r²SCAN run on Fr3Cs3H2F4 (C2/m) finished: formation enthalpy = -1.95 eV per atom
r²SCAN run on Mn4SSe3 (Cm) (remark: not the ground state) finished: formation enthalpy = -0.93 eV per atom